Formula; Symmetry; System; Theory; Energy of O on one atom less that at its best other site, in the RPA [eV]
BiPdS(100); No. 198; sites: 2; the study of adsorption in the RPA (on RPBE's orbitals and structures); 0.14